Relaxed structures from a DFT study of these cases:
- O on N's site with added H near the interface of Al2O3 on GaN(0001)
- O on N's site near the interface of Al2O3 on GaN(0001)

They can include metastable forms and reference structures, such as a clean host or a free molecule. Learned potentials proposed many of the starting structures, and made any amorphous part.

A periodic cell (Al52Ga75H5N74O80), relaxed in HSE06:
286
Lattice="11.4785 0 0 -0.4415 11.47 0 -0.3313 -0.3754 23.6772" pbc="T T T"
N 7.866 5.498 0.041
N 0.797 10.1 0.025
N 8.747 2.458 0.114
N 2.535 4.003 0.063
N 10.957 4.788 0.112
N 4.762 6.269 0.143
N 6.548 0.175 0.238
N 0.333 1.688 0.175
N 1.691 7.072 0.234
N 6.966 8.556 0.153
N 3.915 9.374 0.173
N 10.042 7.834 0.28
N 9.159 10.89 0.283
Ga 5.166 1.484 0.669
Ga 2.159 2.183 0.666
Ga 7.364 3.739 0.674
Ga 4.33 4.473 0.717
Ga 2.551 10.627 0.734
Ga 10.483 3.013 0.765
Ga 1.231 5.248 0.77
Ga 9.583 6.006 0.796
Ga 6.561 6.751 0.769
Ga 3.498 7.579 0.786
Ga 0.339 8.369 0.803
Ga 5.674 9.832 0.826
Ga 10.968 11.342 0.795
Ga 8.308 0.734 0.856
Ga 8.688 9.085 0.883
N 2.115 2.174 2.625
N 5.192 1.446 2.662
N 10.515 2.981 2.72
N 7.411 3.731 2.677
N 4.341 4.495 2.669
N 1.247 5.269 2.712
N 6.541 6.787 2.732
N 3.467 7.572 2.716
N 0.343 8.354 2.728
N 2.548 10.618 2.701
N 10.956 11.381 2.738
N 8.298 0.699 2.784
N 9.625 6.017 2.751
N 8.728 9.093 2.807
N 5.657 9.86 2.763
Ga 3.438 0.932 3.332
Ga 5.652 3.22 3.33
Ga 2.585 3.947 3.256
Ga 4.767 6.272 3.347
Ga 1.687 7.084 3.3
Ga 6.515 0.19 3.368
Ga 0.363 1.701 3.352
Ga 8.742 2.491 3.376
Ga 10.962 4.757 3.371
Ga 7.853 5.501 3.364
Ga 10.066 7.807 3.384
Ga 6.962 8.569 3.405
Ga 3.878 9.356 3.369
Ga 0.799 10.118 3.395
Ga 9.186 10.885 3.4
N 2.602 3.906 5.168
N 1.673 7.123 5.209
N 6.527 0.184 5.319
N 3.431 0.925 5.297
N 0.352 1.697 5.317
N 8.765 2.481 5.337
N 5.658 3.226 5.295
N 11.003 4.765 5.349
N 7.871 5.518 5.321
N 4.752 6.282 5.308
N 10.068 7.805 5.34
N 6.97 8.582 5.349
N 3.874 9.351 5.324
N 0.782 10.112 5.343
N 9.189 10.879 5.349
Ga 1.354 5.284 5.743
Ga 5.19 1.449 5.943
Ga 2.115 2.205 5.946
Ga 4.298 4.486 5.916
Ga 6.528 6.788 5.947
Ga 3.412 7.557 5.944
Ga -0.084 -0.08 5.992
Ga 8.298 0.686 5.96
Ga 10.537 2.982 5.992
Ga 7.416 3.739 5.956
Ga 9.642 6.02 5.977
Ga 0.355 8.316 5.965
Ga 8.749 9.087 5.975
Ga 5.637 9.867 5.956
Ga 2.549 10.623 5.968
H 2.141 5.473 7.066
N 8.288 0.661 7.913
N 5.166 1.45 7.894
N 2.079 2.236 7.926
N 7.411 3.737 7.909
N 4.294 4.5 7.879
N 9.603 6.011 7.936
N 6.522 6.811 7.895
N 3.395 7.566 7.912
N 0.35 8.276 7.937
N 8.765 9.081 7.929
N 5.624 9.874 7.904
N 2.523 10.631 7.922
N -0.076 -0.095 7.954
N 10.515 2.96 7.962
Ga 8.722 2.436 8.549
Ga 5.63 3.231 8.511
Ga 4.749 6.295 8.498
Ga 6.971 8.613 8.518
Ga 3.856 9.364 8.544
Ga 6.501 0.196 8.55
Ga 3.41 0.939 8.58
Ga 0.344 1.671 8.649
Ga 2.588 3.959 8.624
Ga 7.815 5.531 8.569
Ga 10.061 7.781 8.604
Ga 0.784 10.075 8.613
Ga 9.19 10.873 8.581
Ga 10.751 4.708 8.742
Ga 1.675 7.093 8.677
O 1.096 5.231 8.765
N 5.631 3.254 10.435
N 4.763 6.319 10.425
N 6.981 8.667 10.449
N 6.476 0.243 10.495
N 3.388 0.923 10.536
N 8.724 2.436 10.485
N 7.787 5.537 10.531
N 3.848 9.377 10.484
N 9.211 10.881 10.527
N 0.339 1.639 10.646
N 2.627 3.948 10.578
N 1.7 7.069 10.646
N 10.062 7.744 10.559
N 0.791 10.019 10.579
N 10.773 4.716 10.685
Ga 1.19 5.208 10.952
Ga 7.387 3.713 11.059
Ga 4.383 4.552 11.107
Ga 6.492 6.876 11.08
Ga 3.489 7.597 11.12
Ga 8.765 9.106 11.1
Ga 5.624 9.923 11.065
Ga 8.263 0.657 11.174
Ga 5.142 1.52 11.16
Ga 2.125 2.204 11.245
Ga 10.441 2.894 11.208
Ga 2.531 10.613 11.208
Ga 9.49 6.024 11.331
Ga 0.324 8.248 11.295
Ga -0.517 11.268 11.3
H 8.299 0.606 12.713
O 1.082 5.014 12.826
O 6.58 7.409 12.84
O 4.81 1.926 12.934
O 7.315 3.369 12.883
O 4.781 4.78 12.948
O 3.896 7.517 12.91
O 9.072 8.966 12.931
O 5.326 10.004 12.882
O 1.823 2.434 13.081
O 10.381 2.963 13.133
O -0.25 10.705 13.097
O 2.551 10.845 13.097
O 8.996 6.146 13.172
O 0.207 7.853 13.194
Al 8.131 7.69 13.681
Al 5.598 3.294 13.754
Al 0.498 3.589 13.797
Al 5.295 8.395 13.819
Al 8.703 2.904 13.918
Al 4.036 6.079 13.932
Al 0.834 6.36 13.926
Al 4.16 10.902 13.941
Al 10.566 9.204 14.085
Al 1.122 11.145 14.312
Al 2.813 2.402 14.569
O 8.638 1.325 14.763
O -0.303 5.24 14.83
O 2.425 6.192 14.758
Al 9.323 5.749 14.94
O 6.963 8.629 14.868
O 5.518 0.478 15.02
O 4.114 3.57 15.015
O 4.25 9.431 14.98
O 5.082 6.871 15.078
O 9.629 7.636 15.123
O 3.028 0.747 15.24
O 0.408 0.788 15.181
O 6.655 2.977 15.232
O 8.962 4.029 15.202
O 0.703 9.638 15.243
O 9.439 10.252 15.224
Al 10.136 0.508 15.37
O 1.333 3.157 15.382
Al 7.011 1.169 15.598
O 7.518 5.948 15.692
Al 7.964 9.643 15.953
Al 6.497 7.331 16.14
Al 7.454 4.224 16.307
Al 4.489 0.839 16.509
Al 2.416 6.486 16.508
Al 0.608 1.97 16.646
Al -0.165 5.055 16.628
O 7.247 11.093 16.56
Al 4.343 3.952 16.74
Al 4.062 9.156 16.666
O 10.316 1.441 16.844
O 2.576 8.215 16.842
O 0.75 6.473 16.915
Al 0.972 9.105 16.893
O 9.73 5.828 16.968
Al 9.611 7.611 17.035
O 7.965 8.283 17.098
O 6.14 1.434 17.211
O 3.808 2.363 17.302
O 5.917 4.51 17.385
O 3.235 5.217 17.418
O 5.32 8.06 17.361
O 10.767 8.897 17.446
O -0.034 3.55 17.519
O 3.971 10.75 17.465
O 8.502 3.822 17.785
Al 9.562 2.463 18.033
Al 7.144 0.367 18.079
O 1.486 1.397 18.128
O 1.549 9.858 18.476
Al 9.062 5.357 18.703
O 8.492 1.186 18.758
Al 3.311 2.329 18.996
O 9.696 7.218 19.007
Al 5.067 7.685 19.075
Al 10.271 9.309 19.125
Al 1.526 -0.017 19.208
Al 5.894 4.642 19.211
O 5.904 10.796 19.251
O -0.636 11.022 19.32
Al 0.307 3.464 19.387
O 2.133 3.68 19.355
Al 2.925 5.326 19.371
O 4.648 6.017 19.43
O 3.739 8.816 19.427
O 8.68 10.124 19.366
Al 4.087 10.655 19.356
O 10.555 2.197 19.512
O 10.704 4.957 19.462
O 1.672 6.648 19.464
O 3.389 0.605 19.597
Al 9.855 0.503 19.683
O 4.812 3.276 19.68
O 7.537 5.21 19.71
Al 1.936 8.451 19.651
Al -0.197 6.666 19.814
O 6.494 8.103 19.943
Al 7.11 9.693 19.871
O 0.111 8.503 20.083
O 1.581 -0.276 21.133
O 6.739 2.092 21.343
O 0.537 3.625 21.309
O 3.048 5.138 21.295
O 3.979 10.627 21.313
O 9.317 0.63 21.416
O 3.406 2.285 21.538
O 5.811 4.772 21.525
O 2.037 8.66 21.468
Al 5.248 2.941 21.56
O 8.961 3.858 21.585
O 10.779 6.321 21.555
O 7.24 9.76 21.64
Al 3.167 0.456 21.667
Al 7.605 5.131 21.653
O 8.015 6.922 21.726
O 4.829 7.65 21.736
O 10.025 9.264 21.739
Al 2.239 3.645 21.85
Al 0.475 9.601 21.759
Al 8.348 2.135 21.904
Al 10.606 4.522 21.904
Al 6.63 8.072 21.892
Al 4.485 5.9 21.96
Al 3.665 9.012 21.997
Al 9.623 7.528 22.133
Al 8.763 10.478 22.141
H -0.04 1.288 22.835
H 6.256 -0.232 22.896
H 1.355 6.726 22.893
N 3.104 0.508 23.637
N 5.272 2.861 23.639

A periodic cell (Al52Ga75H5N74O80, charge +1, net moment 1 μB), relaxed in HSE06:
286
Lattice="11.4785 0 0 -0.4415 11.47 0 -0.3313 -0.3754 23.6772" pbc="T T T"
N 7.865 5.507 0.041
N 0.798 10.097 0.038
N 8.747 2.465 0.114
N 2.532 4.012 0.088
N 10.962 4.795 0.125
N 6.545 0.182 0.235
N 0.344 1.694 0.194
N 4.754 6.275 0.162
N 6.966 8.564 0.152
N 3.91 9.377 0.188
N 1.692 7.071 0.257
N 10.052 7.841 0.292
N 9.161 10.895 0.287
Ga 5.167 1.492 0.674
Ga 2.165 2.2 0.704
Ga 7.362 3.746 0.669
Ga 4.32 4.481 0.748
Ga 2.55 10.637 0.742
Ga 8.307 0.739 0.849
Ga 10.484 3.016 0.762
Ga 1.231 5.253 0.8
Ga 9.583 6.013 0.795
Ga 6.56 6.76 0.766
Ga 3.491 7.584 0.815
Ga 0.349 8.366 0.829
Ga 5.675 9.839 0.825
Ga 10.972 11.345 0.796
Ga 8.691 9.089 0.882
N 5.199 1.453 2.667
N 2.128 2.208 2.675
N 10.519 2.979 2.718
N 7.408 3.738 2.672
N 4.324 4.5 2.713
N 1.245 5.272 2.749
N 9.627 6.025 2.747
N 6.543 6.796 2.729
N 2.556 10.633 2.709
N 10.97 11.382 2.74
N 8.301 0.699 2.776
N 3.455 7.574 2.755
N 0.37 8.34 2.767
N 8.738 9.097 2.805
N 5.662 9.865 2.763
Ga 3.449 0.945 3.343
Ga 5.655 3.225 3.33
Ga 2.569 3.98 3.345
Ga 7.856 5.509 3.347
Ga 6.522 0.195 3.364
Ga 0.37 1.704 3.353
Ga 8.741 2.493 3.354
Ga 10.953 4.757 3.367
Ga 4.779 6.283 3.353
Ga 1.691 7.059 3.379
Ga 10.075 7.811 3.381
Ga 6.971 8.577 3.396
Ga 3.884 9.369 3.367
Ga 0.814 10.121 3.397
Ga 9.194 10.89 3.386
N 6.539 0.189 5.319
N 3.446 0.946 5.311
N 0.374 1.698 5.319
N 8.763 2.476 5.312
N 5.662 3.233 5.3
N 2.566 3.985 5.322
N 10.967 4.756 5.337
N 7.878 5.526 5.303
N 4.781 6.296 5.314
N 1.691 7.05 5.344
N 10.091 7.812 5.336
N 6.99 8.593 5.341
N 3.886 9.366 5.325
N 0.814 10.108 5.346
N 9.208 10.883 5.336
Ga 8.317 0.686 5.94
Ga 5.209 1.454 5.949
Ga 7.435 3.748 5.928
Ga 4.336 4.51 5.926
Ga 1.254 5.264 5.899
Ga 6.559 6.801 5.936
Ga 3.461 7.578 5.945
Ga 5.659 9.872 5.946
Ga -0.065 -0.087 5.972
Ga 2.127 2.207 5.976
Ga 10.527 2.967 5.953
Ga 9.637 6.034 5.955
Ga 0.368 8.328 5.983
Ga 8.77 9.094 5.959
Ga 2.569 10.639 5.978
N -0.046 -0.104 7.931
N 8.334 0.671 7.897
N 5.205 1.458 7.912
N 10.543 2.965 7.918
N 7.458 3.755 7.878
N 4.325 4.525 7.883
N 9.658 6.024 7.914
N 6.578 6.817 7.883
N 3.455 7.583 7.902
N 0.385 8.309 7.946
N 8.801 9.084 7.913
N 5.664 9.879 7.899
N 2.563 10.646 7.939
N 2.113 2.213 7.959
O 1.261 5.262 7.953
Ga 6.56 0.193 8.514
Ga 8.758 2.454 8.517
Ga 5.686 3.257 8.463
Ga 7.88 5.538 8.546
Ga 4.808 6.321 8.477
Ga 7.015 8.618 8.499
Ga 3.898 9.382 8.542
Ga 3.443 0.945 8.609
Ga 0.349 1.665 8.573
Ga 2.657 3.919 8.644
Ga 10.89 4.73 8.606
Ga 1.729 7.111 8.61
Ga 10.101 7.792 8.589
Ga 0.823 10.093 8.617
Ga 9.226 10.869 8.557
N 5.705 3.294 10.386
N 4.857 6.39 10.4
N 7.039 8.678 10.433
N 6.59 0.216 10.477
N 8.766 2.46 10.459
N 7.871 5.545 10.516
N 10.118 7.755 10.546
N 3.889 9.399 10.489
N 9.257 10.863 10.505
N 3.486 0.948 10.577
N 0.209 1.569 10.576
N 2.739 3.984 10.621
N 10.934 4.742 10.562
N 1.745 7.016 10.574
N 0.854 10.021 10.593
H 1.143 1.864 10.819
Ga 5.327 1.512 11.024
Ga 7.448 3.738 11.043
Ga 1.29 5.191 11.038
Ga 4.522 4.659 11.065
Ga 6.588 6.901 11.062
Ga 3.535 7.611 11.097
Ga 8.812 9.101 11.089
Ga 5.678 9.908 11.055
Ga 8.366 0.665 11.153
Ga 10.464 2.958 11.159
Ga 2.579 10.64 11.234
Ga 9.581 6.034 11.296
Ga 0.383 8.233 11.272
Ga -0.5 11.211 11.308
Ga 2.965 2.4 11.756
H 8.402 0.644 12.693
O 4.663 2.154 12.719
O 6.636 7.401 12.827
O 7.276 3.338 12.859
O 4.793 4.845 12.943
O 1.092 5.041 12.861
O 3.912 7.537 12.898
O 9.113 8.977 12.921
O 5.379 9.98 12.876
O 10.37 3.018 13.084
O 9.048 6.138 13.148
O -0.223 10.736 13.108
O 2.59 10.906 13.137
O 1.848 2.488 13.218
O 0.25 7.882 13.188
Al 5.556 3.371 13.748
Al 8.187 7.69 13.676
Al 0.438 3.649 13.837
Al 5.358 8.359 13.814
Al 8.688 2.91 13.882
Al 4.018 6.113 13.942
Al 4.199 10.801 13.934
Al 0.826 6.398 13.96
Al 10.59 9.236 14.084
Al 1.116 11.217 14.345
O 8.592 1.341 14.741
Al 2.689 2.49 14.818
O -0.319 5.241 14.816
O 2.42 6.226 14.776
O 5.423 0.568 14.909
Al 9.32 5.742 14.941
O 6.99 8.617 14.855
O 4.064 3.625 15.025
O 4.303 9.4 14.997
O 5.108 6.869 15.061
O 9.649 7.633 15.112
O 0.344 0.86 15.163
O 6.597 3.009 15.216
O 8.95 4.014 15.183
O 9.432 10.261 15.216
O 2.917 0.808 15.345
O 0.704 9.702 15.259
Al 10.081 0.519 15.367
O 1.205 3.248 15.487
Al 6.953 1.18 15.556
O 7.525 5.944 15.672
Al 7.962 9.641 15.949
Al 6.514 7.328 16.143
Al 7.447 4.229 16.305
Al 4.434 0.848 16.499
Al 2.393 6.489 16.537
O 7.189 11.091 16.506
Al -0.174 4.994 16.622
Al 0.509 1.948 16.703
Al 4.057 9.139 16.683
Al 4.359 3.99 16.763
O 2.543 8.227 16.837
O 10.244 1.389 16.877
O 0.738 6.402 16.931
Al 0.973 9.173 16.91
O 9.726 5.81 16.953
Al 9.629 7.599 17.036
O 7.975 8.276 17.086
O 6.092 1.419 17.163
O 3.774 2.399 17.288
O 5.926 4.534 17.397
O 3.245 5.237 17.431
O 5.318 8.043 17.361
O 10.776 8.898 17.443
O 3.949 10.753 17.438
O -0.153 3.507 17.564
O 8.475 3.823 17.783
Al 7.112 0.364 18.046
O 1.438 1.398 18.14
Al 9.533 2.468 18.056
O 1.548 9.885 18.495
Al 9.057 5.356 18.705
O 8.444 1.183 18.757
Al 3.302 2.353 19.003
O 9.7 7.215 18.989
Al 5.06 7.687 19.083
Al 10.258 9.306 19.127
Al 1.502 -0.003 19.236
Al 5.89 4.659 19.235
O 5.878 10.797 19.228
O 2.104 3.689 19.34
O 8.659 10.12 19.344
O -0.657 11.02 19.335
Al 0.274 3.45 19.424
Al 2.914 5.328 19.389
O 4.638 6.024 19.446
O 3.728 8.822 19.405
Al 4.06 10.662 19.35
O 10.512 2.185 19.545
O 10.689 4.956 19.486
O 1.668 6.655 19.469
O 3.375 0.623 19.584
Al 9.817 0.49 19.68
O 4.797 3.29 19.675
O 7.537 5.219 19.719
Al 1.927 8.457 19.66
Al -0.2 6.666 19.818
O 6.486 8.114 19.946
Al 7.089 9.71 19.874
O 0.103 8.506 20.082
O 1.571 -0.263 21.146
O 0.531 3.618 21.326
O 3.038 5.135 21.307
O 3.958 10.632 21.309
O 9.289 0.624 21.415
O 6.728 2.111 21.35
O 3.397 2.294 21.543
O 5.804 4.783 21.525
O 2.031 8.668 21.472
Al 5.238 2.953 21.574
O 8.959 3.867 21.596
O 10.783 6.331 21.563
O 7.229 9.771 21.64
Al 3.157 0.466 21.684
Al 7.605 5.141 21.661
O 8.018 6.933 21.731
O 4.82 7.657 21.742
O 10.019 9.271 21.739
Al 0.468 9.605 21.769
Al 8.342 2.142 21.902
Al 2.23 3.648 21.88
Al 10.603 4.532 21.915
Al 6.628 8.079 21.892
Al 4.473 5.907 21.975
Al 3.656 9.018 22.012
Al 9.627 7.535 22.145
Al 8.755 10.48 22.148
H 6.252 -0.224 22.893
H -0.005 1.298 22.852
H 1.355 6.721 22.916
N 3.099 0.521 23.654
N 5.262 2.875 23.653

A periodic cell (Al52Ga75H4N74O80, charge +1), relaxed in r2SCAN:
285
Lattice="11.4785 0 0 -0.4415 11.47 0 -0.3313 -0.3754 23.6772" pbc="T T T"
N 7.869 5.507 0.048
N 0.803 10.096 0.044
N 8.749 2.467 0.118
N 2.534 4.015 0.088
N 10.962 4.796 0.134
N 6.548 0.182 0.237
N 0.345 1.697 0.198
N 4.757 6.274 0.179
N 6.972 8.563 0.158
N 3.913 9.374 0.195
N 1.692 7.07 0.264
N 10.053 7.841 0.302
N 9.163 10.899 0.291
Ga 5.168 1.493 0.674
Ga 2.168 2.203 0.701
Ga 7.362 3.747 0.675
Ga 2.554 10.636 0.745
Ga 10.482 3.017 0.77
Ga 4.322 4.476 0.752
Ga 1.233 5.251 0.805
Ga 9.582 6.013 0.806
Ga 6.565 6.76 0.774
Ga 3.491 7.583 0.82
Ga 0.35 8.367 0.835
Ga 5.678 9.838 0.827
Ga 10.975 11.345 0.798
Ga 8.308 0.742 0.852
Ga 8.692 9.094 0.887
N 5.194 1.451 2.67
N 2.121 2.21 2.68
N 10.511 2.981 2.729
N 7.406 3.738 2.682
N 4.317 4.499 2.723
N 6.54 6.797 2.739
N 2.549 10.631 2.715
N 10.963 11.384 2.745
N 8.297 0.701 2.783
N 1.237 5.272 2.76
N 9.621 6.024 2.763
N 3.446 7.573 2.764
N 0.363 8.34 2.777
N 8.732 9.101 2.814
N 5.658 9.865 2.768
Ga 3.443 0.944 3.341
Ga 5.652 3.222 3.332
Ga 6.517 0.195 3.367
Ga 0.362 1.704 3.357
Ga 8.734 2.492 3.37
Ga 2.562 3.98 3.351
Ga 10.945 4.756 3.379
Ga 7.847 5.507 3.361
Ga 4.774 6.283 3.356
Ga 1.684 7.059 3.386
Ga 10.066 7.814 3.389
Ga 6.965 8.579 3.405
Ga 3.88 9.369 3.37
Ga 0.805 10.124 3.401
Ga 9.188 10.894 3.398
N 6.527 0.19 5.321
N 3.433 0.943 5.308
N 0.356 1.698 5.322
N 8.751 2.477 5.333
N 5.653 3.231 5.3
N 2.551 3.988 5.336
N 7.859 5.523 5.319
N 4.77 6.298 5.317
N 10.071 7.814 5.345
N 3.875 9.363 5.328
N 10.952 4.755 5.359
N 1.674 7.049 5.359
N 6.976 8.596 5.352
N 0.793 10.111 5.351
N 9.194 10.888 5.35
Ga 5.196 1.453 5.949
Ga 4.335 4.509 5.921
Ga 1.236 5.266 5.893
Ga 6.543 6.805 5.95
Ga 3.451 7.577 5.947
Ga -0.081 -0.08 5.993
Ga 8.296 0.686 5.962
Ga 2.11 2.197 5.971
Ga 10.516 2.959 5.976
Ga 7.417 3.744 5.952
Ga 9.614 6.037 5.963
Ga 0.346 8.333 5.984
Ga 8.752 9.101 5.975
Ga 5.645 9.878 5.959
Ga 2.554 10.635 5.974
N 8.303 0.675 7.918
N 5.18 1.459 7.899
N 2.096 2.213 7.937
N 10.539 2.96 7.943
N 7.426 3.749 7.906
N 4.315 4.526 7.871
N 9.627 6.03 7.919
N 6.553 6.822 7.897
N 3.433 7.57 7.901
N 0.353 8.306 7.942
N 8.776 9.096 7.928
N 5.64 9.887 7.908
N 2.538 10.633 7.926
N -0.066 -0.091 7.952
O 1.228 5.267 7.961
Ga 8.74 2.451 8.548
Ga 5.651 3.237 8.509
Ga 4.787 6.311 8.499
Ga 6.988 8.627 8.523
Ga 3.878 9.378 8.545
Ga 6.52 0.21 8.561
Ga 3.435 0.93 8.589
Ga 0.355 1.665 8.646
Ga 2.638 3.932 8.57
Ga 10.833 4.73 8.615
Ga 7.845 5.537 8.566
Ga 1.706 7.136 8.607
Ga 10.068 7.801 8.6
Ga 0.796 10.095 8.621
Ga 9.201 10.884 8.586
N 5.638 3.264 10.432
N 4.793 6.33 10.416
N 6.495 0.259 10.506
N 3.406 0.934 10.54
N 8.752 2.462 10.482
N 2.604 3.989 10.497
N 7.827 5.541 10.524
N 10.079 7.76 10.547
N 6.997 8.676 10.452
N 3.861 9.382 10.481
N 9.226 10.894 10.531
N 0.354 1.639 10.633
N 10.892 4.75 10.552
N 1.706 7.031 10.552
N 0.81 10.022 10.58
Ga 1.234 5.224 11.02
Ga 7.402 3.727 11.057
Ga 4.395 4.569 11.082
Ga 6.524 6.881 11.083
Ga 3.509 7.598 11.099
Ga 8.778 9.12 11.106
Ga 5.642 9.933 11.072
Ga 8.287 0.676 11.186
Ga 5.156 1.528 11.176
Ga 2.13 2.213 11.216
Ga 10.483 2.925 11.162
Ga 2.547 10.618 11.217
Ga 9.54 6.035 11.294
Ga 0.343 8.248 11.27
Ga -0.504 11.272 11.312
H 8.321 0.622 12.718
O 1.109 5.048 12.839
O 6.596 7.398 12.842
O 4.791 1.953 12.944
O 7.324 3.377 12.875
O 4.782 4.79 12.916
O 3.889 7.519 12.894
O 9.087 8.969 12.928
O 5.338 10.012 12.881
O 1.848 2.479 13.041
O 10.403 3.022 13.084
O 9.048 6.139 13.14
O -0.238 10.715 13.1
O 2.563 10.842 13.091
O 0.241 7.86 13.162
Al 8.152 7.683 13.68
Al 5.613 3.318 13.754
Al 0.518 3.61 13.807
Al 5.307 8.402 13.82
Al 8.73 2.915 13.898
Al 4.043 6.078 13.926
Al 0.853 6.394 13.956
Al 4.169 10.915 13.951
Al 10.578 9.212 14.088
Al 1.143 11.142 14.319
Al 2.859 2.408 14.524
O 8.667 1.339 14.752
O -0.27 5.236 14.834
O 2.445 6.204 14.764
Al 9.356 5.747 14.928
O 6.976 8.638 14.859
O 5.551 0.489 15.013
O 4.134 3.609 14.995
O 4.261 9.439 14.98
O 5.095 6.874 15.066
O 9.661 7.637 15.104
O 3.065 0.746 15.208
O 0.434 0.79 15.187
O 6.67 2.99 15.224
O 8.988 4.03 15.19
O 0.717 9.623 15.234
O 9.451 10.26 15.224
Al 10.159 0.516 15.38
O 1.379 3.151 15.358
Al 7.04 1.185 15.598
O 7.541 5.959 15.652
Al 7.968 9.657 15.952
Al 6.513 7.333 16.136
Al 7.469 4.237 16.293
Al 4.516 0.856 16.506
Al 2.441 6.514 16.511
Al 0.64 1.997 16.645
Al -0.137 5.096 16.645
O 7.265 11.11 16.568
Al 4.347 3.977 16.728
Al 4.086 9.18 16.672
O 10.337 1.478 16.841
O 2.609 8.235 16.85
O 0.753 6.554 16.869
Al 0.982 9.088 16.894
O 9.744 5.84 16.962
Al 9.628 7.625 17.034
O 7.977 8.284 17.087
O 6.16 1.461 17.211
O 3.819 2.38 17.278
O 5.927 4.541 17.365
O 3.227 5.225 17.416
O 5.34 8.071 17.357
O 10.769 8.922 17.441
O 0.033 3.587 17.514
O 3.99 10.774 17.469
O 8.511 3.838 17.777
Al 9.554 2.47 18.038
Al 7.149 0.383 18.089
O 1.524 1.409 18.125
O 1.56 9.861 18.476
Al 9.066 5.376 18.705
O 8.499 1.2 18.769
Al 3.297 2.329 18.966
O 9.701 7.233 19.007
Al 5.079 7.691 19.071
Al 10.278 9.326 19.122
Al 1.541 -0.012 19.209
Al 5.896 4.649 19.196
O 5.913 10.81 19.262
O -0.623 11.041 19.313
Al 0.318 3.487 19.391
O 2.143 3.689 19.365
Al 2.932 5.334 19.382
O 4.652 6.023 19.423
O 3.753 8.826 19.434
O 8.688 10.137 19.368
Al 4.099 10.667 19.371
O 10.569 2.217 19.503
O 10.712 4.976 19.456
O 1.674 6.655 19.455
O 3.401 0.615 19.61
Al 9.87 0.518 19.69
O 4.813 3.282 19.67
O 7.537 5.219 19.71
Al 1.948 8.459 19.656
Al -0.193 6.682 19.828
O 6.505 8.107 19.946
Al 7.119 9.701 19.876
O 0.117 8.518 20.087
O 1.587 -0.272 21.145
O 0.54 3.634 21.321
O 3.047 5.153 21.312
O 3.985 10.633 21.336
O 9.333 0.644 21.423
O 6.737 2.095 21.352
O 5.809 4.781 21.542
O 2.044 8.656 21.479
O 3.413 2.298 21.563
Al 5.244 2.95 21.551
O 8.968 3.869 21.589
O 10.791 6.33 21.569
O 7.246 9.77 21.647
Al 3.171 0.469 21.68
Al 7.606 5.141 21.651
O 8.027 6.929 21.735
O 4.836 7.651 21.753
O 10.032 9.273 21.753
Al 0.481 9.6 21.769
Al 8.353 2.144 21.904
Al 2.241 3.655 21.869
Al 10.613 4.53 21.924
Al 6.638 8.079 21.893
Al 4.483 5.906 21.991
Al 3.67 9.013 22.015
Al 8.77 10.489 22.147
Al 9.634 7.537 22.151
H 6.253 -0.223 22.893
H -0.008 1.302 22.854
H 1.358 6.72 22.92
N 3.1 0.52 23.659
N 5.269 2.874 23.659
